Calculated properties

Q: What does r2SCAN give for the (001) surface of HfZrAl5Si (Pmma)?
A: The surface energy is 1.23 J/m^2.

Task: estimate the r2SCAN result for orthorhombic MoO₆TiZn (010) (Pbcn).
Answer: surface energy 0.43 J/m^2

Task: estimate the r2SCAN result for monoclinic Be₅CdSe₆ (201) (P2₁).
Answer: surface energy 0.40 J/m^2

Task: estimate the r2SCAN+U result for rhombohedral B₂NiO₆Zn (10-17) (R-3) (treated as non-magnetic).
Answer: surface energy 1.24 J/m^2

Task: estimate the r2SCAN result for the (110) surface of LuGaO3 (P21/c).
Answer: surface energy 1.23 J/m^2

Q: What does r2SCAN+rVV10 give for cubic Pd₆S₈Te (111) (Fm-3m)?
A: The surface energy is 0.66 J/m^2.

Task: estimate the r2SCAN result for cubic BOs₃Pa (100) (Pm-3m).
Answer: surface energy 2.70 J/m^2

Q: What does r2SCAN give for orthorhombic K₃N₃W (100) (Cmcm)?
A: The surface energy is 0.52 J/m^2.

Q: What does r2SCAN give for the (10-3) surface of LiMgTi2TaC2O3 (P21/m)?
A: The surface energy is 1.26 J/m^2.

Q: What does r2SCAN+rVV10 give for rhombohedral AsInTeZn (01-12) (R3m) (remark: may be polar)?
A: The surface energy is 0.76 J/m^2.

Q: What does r2SCAN+rVV10 give for rhombohedral Li₂Pd (0001) (R-3m)?
A: The surface energy is 0.69 J/m^2.

Q: What does r2SCAN give for the (104) surface of Os5Al3 (P4/mmm)?
A: The surface energy is 2.16 J/m^2.

Q: What does r2SCAN give for hexagonal AlOs₂Ti (0001) (P6₃/mmc)?
A: The surface energy is 1.80 J/m^2.

Task: estimate the r2SCAN result for tetragonal NiPd₂Ti (100) (P4/mmm) (treated as non-magnetic).
Answer: surface energy 2.20 J/m^2

Q: What does r2SCAN give for monoclinic FeSi₃ (100) (P2₁/m) (treated as non-magnetic)?
A: The surface energy is 1.58 J/m^2.

Task: estimate the r2SCAN result for rhombohedral Co₂CuHf₂LiSn₂ (0001) (R3m) (treated as non-magnetic) (remark: may be polar).
Answer: surface energy 1.58 J/m^2

Q: What does r2SCAN give for the (0001) surface of Mg2N (R-3m)?
A: The surface energy is 0.57 J/m^2.

Q: What does PBEsol give for cubic Ga₂Ni (331) (Fm-3m) (treated as non-magnetic)?
A: The surface energy is 1.39 J/m^2.

Task: estimate the r2SCAN result for orthorhombic Be₂MgO₃ (132) (Imm2).
Answer: surface energy 1.35 J/m^2

Task: estimate the r2SCAN result for tetragonal Al₂OsPt (100) (P4/mmm).
Answer: surface energy 2.23 J/m^2

Task: estimate the r2SCAN result for orthorhombic Ho₂Pt (112) (Pnma).
Answer: surface energy 1.24 J/m^2

Q: What does r2SCAN give for the (010) surface of GeSiB39As39 (Pmm2) (remark: may be polar)?
A: The surface energy is 1.55 J/m^2.

Q: What does r2SCAN+rVV10 give for tetragonal Br₅InSn₂ (114) (I4/mcm)?
A: The surface energy is 0.21 J/m^2.

Q: What does r2SCAN give for rhombohedral CaCoGdNi₃ (10-17) (R3m)?
A: The surface energy is 1.41 J/m^2.